DFT results

L10 NiFe (P4/mmm, tetragonal), (110) face, d<sub>slab</sub> = 10.5 Å / PET-OMat-S (machine-learned potential) / surface formation energy: 2.49 J/m2